Computed values

1. InGaAl3Sb5 [Cm], (010) surface, 6.6 Å film: r2SCAN surface energy 0.62 J/m²
2. AgAlS2 (010) surface [Pna2_1], 7.9 Å film: LDA (remark: doubtful: it includes the strain energy of another functional's geometry) surface energy 0.59 J/m²